PBE gives the WFe₂Al(110) surface (Fm3̄m) (slab thickness = 8.3 Å) (remark: not the ground state) a surface energy per unit area of 2.4 J/m2.

CHGNet 0.3.0 (machine-learned potential) predicts that the half-Heusler ZrNiSn(110) surface (F4̄3m) (slab thickness = 10.7 Å) has a surface energy per unit area of 1.0 J/m2.